{"formula": "2H-tungsten diselenide", "case": "+2% uniaxial strain parallel to [112̄0]", "xc": "PBE+D3(BJ)", "strain energy Es [meV atom⁻¹]": 4.412, "σ (uniaxial, tension positive) [GPa]": 3.526}
{"formula": "TaRu", "sg": "P4/mmm", "case": "-1% (001) biaxial strain", "xc": "r2SCAN", "density of states within about 0.2 eV of the Fermi energy [states/eV per atom]": 0.979, "mean Fermi velocity ⟨vF⟩ [10⁵ m/s]": 5.114}